Computed values

## rhombohedral Nb₃V₃Ir₂ [R32]
PBEsol results
density of states within about 0.4 eV of the Fermi level: 0.856 states/eV per atom
highest zone-centre vibration of the computed cell: 317.4 cm⁻¹
energy of mixing from Nb3Ir and V3Ir in the Pm-3n structure: 43.85 meV/atom

## orthorhombic TaNbP₂O₁₀ [Amm2]
HISS results
mean electron effective mass: 2.09 electron masses

## orthorhombic hafnium germanate [Cmmm]
WC results
hole mass (harmonic mean over directions): 1.715 m_e

## tetragonal Ag₂HgGeTe₄ [I-42m], +1.5% biaxial strain in the (100) plane
PBEsol+D3(BJ) results
volume: 30.2 Å³ per atom

## monoclinic Zr₂TiSe₃H₃I₃ [Cm]
HSE06+D3 results
calculated band gap: 1.86 eV

## orthorhombic ordered In₀.₂₅Al₀.₇₅N [Amm2], -0.8% uniaxial strain along [100]
PBEsol+SOC results
calculated band gap: 1.88 eV

## Cd3ZnS3Se [Pm]
PBEsol results
remark: doubtful
mean electronic relative permittivity: 6.598
long-wavelength refractive index (mean over directions): 2.569

## orthorhombic WTiSiGe₃ [Amm2]
PBEsol results
formation energy: -0.29 eV per atom

## tetragonal Mg₂AuCu [P4/mmm]
HSE06 results
remark: doubtful: it includes the strain energy of another functional's geometry
formation energy: -0.35 eV per atom

## La2AlGaO6 [R-3]
HSE06 results
formation energy: -3.12 eV per atom

## monoclinic Sr₂AgAuBi₂ [Cm]
PET-MAD-S 1.6 (machine-learned potential) results
shear modulus (Hill average): 23.91 GPa
Young's modulus (Hill average): 59.85 GPa
highest zone-centre vibration of the computed cell: 141.8 cm⁻¹
energy of mixing from SrAuBi and SrAgBi in the P63mc structure: 3.116 meV/atom
Poisson's ratio (Hill average): 0.251
longitudinal speed of sound in a polycrystal: 2.950 km/s

## AlB2AsPSb [Cm]
PBEsol results
volume: 17.3 Å³ per atom

## hexagonal NaTlSe₂ [P-6m2]
MACE-MPA-0 (machine-learned potential) results
remark: without LO-TO splitting
highest zone-center phonon frequency: 192 cm⁻¹

## orthorhombic GaAl₃P₃As [Pmm2]
PBEsol results
remark: without LO-TO splitting
highest zone-center phonon frequency: 453 cm⁻¹

## triclinic InGaBi₂O₈ [P-1]
MACE-MPA-0 (machine-learned potential) results
remark: without LO-TO splitting
highest zone-center phonon frequency: 646 cm⁻¹

## tetragonal Heusler FeRh₂Sn
GAM results
density of states within about 0.4 eV of the Fermi level: 0.799 states/eV per atom
spin polarisation near the Fermi level: -63.25 %
largest spin moment on one atom: 3.271 μB

## tetragonal Nb₂Ag [I4/mcm]
HISS results
remark: doubtful: the average over energy may be far from the value at the Fermi level itself, and can even change the other way
density of states within about 0.2 eV of the Fermi level: 0.847 states/eV per atom

## tetragonal Pb₄PBiO [I4mm]
HSE06 results
density of states within about 0.2 eV of the Fermi level: 0.119 states/eV per atom

## cubic LiHfIrGe [F-43m]
HSE06 results
calculated band gap: 2.00 eV

## Cd2Zn2S3Se [Cmm2], +3.6% uniaxial strain along [010], other dimensions held
PBEsol results
remark: doubtful
static dielectric constant: 10.6

## orthorhombic MgTi₅Al₂ [Cmmm]
PBEsol results
formation energy: -0.17 eV per atom

## hexagonal KAuTe [P6₃/mmc]
rev-vdW-DF2 results
formation energy: -0.66 eV per atom

## tetragonal TiRhAg₂ [I4/mmm], at 4.5 GPa
r²SCAN results
lattice constant a: 3.721 Å
lattice constant c: 8.803 Å
density: 9.988 g/cm³
mean distance to the nearest neighbour: 2.631 Å

## trigonal ZrHfNbN₃ [P3m1], -2.25% biaxial strain in the (0001) plane
LDA results
volume: 10.8 Å³ per atom

## La3In2Ga [P-3m1]
HSE06 results
volume: 29.6 Å³ per atom

## tetragonal Ba₂GaO₃Br [P4/nmm]
r2SCAN+D3(BJ) results
static dielectric constant: 15.7

## trigonal Sb₃Al₃N₂As₄ [P3m1]
MACE-MPA-0 (machine-learned potential) results
remark: without LO-TO splitting
highest zone-center phonon frequency: 513 cm⁻¹

## monoclinic Cd₃AsBr₃ [Pm]
PBEsol results
remark: doubtful
mean electronic relative permittivity: 5.423
long-wavelength refractive index (mean over directions): 2.329

## Na2CdSiSe4 [I-42m]
MACE-MPA-0 (machine-learned potential) results
volume: 25.0 Å³ per atom

## tetragonal ordered AlP₀.₂Sb₀.₈ [I-4], -2.4% biaxial strain in the (001) plane
HSE06 results
calculated band gap: 1.58 eV

## Mg3Rh2Cu [Cmmm]
HSEsol results
bulk modulus: 114 GPa

## tetragonal LaAuAlSi₂ [I4mm]
SCAN+rVV10 results
formation energy: -0.67 eV per atom